First-principles data

According to DFT-r2SCAN, Co₅PdPt₂ intermetallic in I4/mmm, no. 139 has a ΔHf of -0.04 eV per atom.
At the r2SCAN+rVV10 level, LaAgTe₂ (lanthanum silver telluride) in P2/m, no. 10 shows a ΔHf of -1.16 eV per atom.
At the DFT-r2SCAN level, Sc₃RuAl₃Sn₂ intermetallic in P6̄2m, no. 189 shows a ΔHf of -0.68 eV per atom.
At the DFT-r2SCAN level, LiRh₂Ge (lithium rhodium germanide) in Fm3̄m, no. 225 shows a ΔHf of -0.67 eV per atom.
At the DFT-r2SCAN level, Ca₂LaGa₄ intermetallic in Immm, no. 71 shows a ΔHf of -0.66 eV per atom.
At the DFT-r2SCAN level, M-terbium tantalate shows a ΔHf of -3.57 eV per atom.
According to r2SCAN+U, MnTi2SbO8 in Cmmm has a ΔHf of -2.56 eV per atom.
At the r2SCAN+U+rVV10 level, SrCo2Br6 in C2/c shows a ΔHf of -1.18 eV per atom.
At the DFT-r2SCAN level, CaY2Ni4Ga2 in C2/m shows a ΔHf of -0.50 eV per atom.
At the DFT-r2SCAN level, SrTiPd6 in P4/mmm shows a ΔHf of -0.52 eV per atom.
According to DFT-r2SCAN, Ru3Be17 in Im-3 has a ΔHf of -0.29 eV per atom.
At the DFT-r2SCAN level, Mn₃Pd₁₂Si (manganese palladium silicide) in P4/mmm, no. 123 shows a ΔHf of -0.36 eV per atom.